Simulation summary

## Fe2LaP2 (I4/mmm)
r²SCAN results
αV/3 at 100 K: 6.7 10⁻⁶/K
αV/3 at 200 K: 10.0 10⁻⁶/K
αV/3 at room temperature: 11.1 10⁻⁶/K
αV/3 at 400 K: 11.5 10⁻⁶/K
αV/3 at 500 K: 11.7 10⁻⁶/K
αV/3 at 700 K: 11.9 10⁻⁶/K

## Y5Ni2Bi (I4/mcm)
r²SCAN results
αV/3 at 1000 K: 17.3 10⁻⁶/K

## Co2Sc3Si3 (Cmcm)
r²SCAN results
αV/3 at 1000 K: 9.6 10⁻⁶/K
αV/3 at 1300 K: 9.6 10⁻⁶/K

## Mg2TiO4 (P4122)
r²SCAN results
αV/3 at 100 K: 1.7 10⁻⁶/K
αV/3 at 200 K: 5.5 10⁻⁶/K
αV/3 at room temperature: 7.6 10⁻⁶/K
αV/3 at 400 K: 8.7 10⁻⁶/K
αV/3 at 500 K: 9.3 10⁻⁶/K
αV/3 at 700 K: 9.9 10⁻⁶/K
lab value: Mg2TiO4 (Fd-3m): linear thermal expansion coefficient 10.1 10⁻⁶/K (298 to 773 K)

## ordered WSe1.5S0.5 (P-6m2)
r²SCAN+rVV10 results
αV/3 at 100 K: 5.0 10⁻⁶/K
αV/3 at 200 K: 6.9 10⁻⁶/K
αV/3 at room temperature: 7.4 10⁻⁶/K
αV/3 at 400 K: 7.6 10⁻⁶/K
αV/3 at 500 K: 7.7 10⁻⁶/K
αV/3 at 700 K: 7.8 10⁻⁶/K

## ferroelectric orthorhombic HfO2
r²SCAN results
αV/3 at 1000 K: 8.6 10⁻⁶/K
αV/3 at 1300 K: 8.6 10⁻⁶/K

## CaCo2Si2 (I4/mmm)
r²SCAN results
αV/3 at 100 K: 4.7 10⁻⁶/K
αV/3 at 200 K: 8.6 10⁻⁶/K
αV/3 at room temperature: 9.9 10⁻⁶/K
αV/3 at 400 K: 10.5 10⁻⁶/K
αV/3 at 500 K: 10.8 10⁻⁶/K
αV/3 at 700 K: 11.1 10⁻⁶/K

## ordered Hg0.125Cd0.875Te (F-43m)
r²SCAN+rVV10 results
αV/3 at 100 K: 2.3 10⁻⁶/K
αV/3 at 200 K: 4.2 10⁻⁶/K
αV/3 at room temperature: 4.6 10⁻⁶/K
αV/3 at 400 K: 4.7 10⁻⁶/K
αV/3 at 500 K: 4.8 10⁻⁶/K
αV/3 at 700 K: 4.9 10⁻⁶/K

## hexagonal GaN
r²SCAN results
αV/3 at 100 K: 0.8 10⁻⁶/K
αV/3 at 200 K: 2.5 10⁻⁶/K
αV/3 at room temperature: 3.9 10⁻⁶/K
αV/3 at 400 K: 4.7 10⁻⁶/K
αV/3 at 500 K: 5.2 10⁻⁶/K
αV/3 at 700 K: 5.7 10⁻⁶/K
lab value: linear thermal expansion coefficient 5.59 10⁻⁶/K (hexagonal, used for in-plane mismatch)

## kagome-staircase Mn3O8V2
r²SCAN+U results
αV/3 at 100 K: 3.8 10⁻⁶/K
αV/3 at 200 K: 6.9 10⁻⁶/K
αV/3 at room temperature: 8.2 10⁻⁶/K
αV/3 at 400 K: 8.8 10⁻⁶/K
αV/3 at 500 K: 9.2 10⁻⁶/K
αV/3 at 700 K: 9.5 10⁻⁶/K

## AlGaO3 (R32)
r²SCAN results
αV/3 at 100 K: 1.6 10⁻⁶/K
αV/3 at 200 K: 4.5 10⁻⁶/K
αV/3 at room temperature: 6.3 10⁻⁶/K
αV/3 at 400 K: 7.3 10⁻⁶/K
αV/3 at 500 K: 7.9 10⁻⁶/K
αV/3 at 700 K: 8.5 10⁻⁶/K

## chalcopyrite In0.5Al0.5As
r²SCAN+rVV10 results
αV/3 at 100 K: 1.5 10⁻⁶/K
αV/3 at 200 K: 4.0 10⁻⁶/K
αV/3 at room temperature: 4.8 10⁻⁶/K
αV/3 at 400 K: 5.2 10⁻⁶/K
αV/3 at 500 K: 5.4 10⁻⁶/K
αV/3 at 700 K: 5.5 10⁻⁶/K